Task: estimate the PW91 result for vanadium aluminum carbide MAX phase (P6₃/mmc, No. 194).
Answer: near-Fermi-level density of states (DOS, window half-width ≈ 0.4 eV) 0.551 states/eV per atom

Task: estimate the PBE+D3 result for cubic ordered Cs₀.₇₅Rb₀.₂₅H (Pm3̄m, No. 221).
Answer: orientationally averaged electronic relative permittivity εr,∞ 3.022